Computed values

compound, system, method, Bader charge of one La atom 4.1 Å from the defect center [e], mean Bader charge per atom for 2 O atoms lying 4.3 Å from the defect center [e], Bader charge of one La atom 4.3 Å from the defect center [e], Bader charge of one O atom 4.4 Å from the defect center [e], Bader charge of one La atom 4.4 Å from the defect center [e], Bader charge of one O atom 5.1 Å from the defect center [e]
hexagonal lanthanum oxide, "hydrogen-oxygen pair (H_i–O_i), defect charge +1, at the O position coordinated by 6 lanthanum atoms at 2.73 Å", r²SCAN, 2.09, -1.37, 2.09, -1.37, 2.10, -1.35